Calculated properties

Within MS2, Ge substituting for Al in wurtzite AlAs [P63mc] (1 in 18) (remark: doubtful: it includes the strain energy of another functional's geometry) is found to have a ΔE_sub of 1.96 eV.
Within PET-OMAD-S (machine-learned potential), the Nb_W defect in MgCu2-type W2Zr (1/16 substitution) is found to have a ΔE_sub of 0.35 eV.
The Mg_In defect in In3ScAl2N6 (indium scandium aluminum nitride) [P31m] (1/9 substitution) was studied in r²SCAN+rVV10, where its ΔE_sub equals -0.03 eV.
The Ga_Ge defect (site 1 of 2) in Ge2Sb2SnTe6 [Cm] (1/6 substitution) was studied in rVV10, where its ΔE_sub equals -0.26 eV.
Within PBE, Sb substituting for S in CsLaS2 [R-3m] (1 in 14) is found to have a ΔE_sub of 3.61 eV.
The S_Se defect in La2O2Se (lanthanum oxyselenide) [P-3m1] (1/6 substitution) was studied in WC (remark: doubtful: it includes the strain energy of another functional's geometry), where its ΔE_sub equals -0.47 eV.
The O_N defect (site 4 of 8) in Ge5N8Si [Pm] (1/16 substitution) was studied in PBEsol+D3 (remark: doubtful: it includes the strain energy of another functional's geometry), where its ΔE_sub equals -0.08 eV.
The Sb_Te defect (site 1 of 4) in BrMoTe4 [P-1] (1/16 substitution) was studied in PBEsol (remark: doubtful: it includes the strain energy of another functional's geometry), where its ΔE_sub equals 0.77 eV.